Computed values

With PBEsol at r²SCAN's lattice, we obtain for interstitial C next to interstitial C in 4H-SiC [P63mc] (4H polytype, charge 0, Cs symmetry) a minimum C-C bond distance at the defect site of 1.362 Å.

With r²SCAN+rVV10, we obtain for a C atom (bonded to 2 C and N) of intact adsorbed aniline on bare m-HfO2(001) surface (at a coverage of 0.95/nm²) (remark: the surface is metastable, as it has a lower form) a d(C–C) of 1.39 Å, a length of the C–N bond of 1.44 Å and a height h above the top non-H atom of the adsorbate-free slab of 2.1 Å.

With r²SCAN+rVV10, we obtain for a C atom (in C8H11O2Si; bonded to 2 C and Si) of reacted SiPh(OMe)3 (split into C8H11O2Si (on O) and CH3O (on Si)) on dried a-SiO2 slab with a free OH coverage of 1.4 nm⁻² and strained Si exposed at the surface (at a coverage of 0.69/nm²) (remark: one small patch, and a learned potential made the glass; the surface is metastable, as it has a lower form; other products may be lower) a d(C–C) of 1.40 Å, a length of the C–Si bond of 1.85 Å and a height h above the top non-H atom of the adsorbate-free slab of 1.7 Å.

Calculations on C on O's site next to C on O's site in HfZrO4 [Pc] (polar orthorhombic phase, Hf and Zr in alternate (001) planes, charge +2, at a 3-fold site of O, C1 symmetry) with HSE06 at r²SCAN's lattice yield a d(C–C) at the defect of 1.245 Å.

Calculations on the C_{O}-C_{O} complex in alpha-Al2O3 [#167] (C1-symmetric defect with net charge +2) with r2SCAN meta-GGA yield a d(C–C) at the defect of 1.252 Å and a total spin moment m_spin of 0 μB.

Calculations on the C_{O}-C_{O} complex in β-Ga2O3 (net charge +2, oxygen site of coordination number 3, defect symmetry C1) with r2SCAN meta-GGA yield a d(C–C) at the defect of 1.248 Å and a total spin moment m_spin of 0 μB.

Calculations on the C_{O}-C_{O} complex in monoclinic ZrO2 [#14] (net charge +4, oxygen site of coordination number 3, defect symmetry C1) with PBEsol at r²SCAN's lattice yield a d(C–C) at the defect of 1.348 Å.

With r2SCAN meta-GGA, we obtain for the C_{i}-C_{Si} complex in diamond cubic Si (charge state 0, D2d symmetry) (remark: the ground state's spin is unsure) a length of the defect's C-C bond from a single-k-point calculation in a supercell of 64 sites of 1.429 Å and a total spin moment m_spin of 2 μB.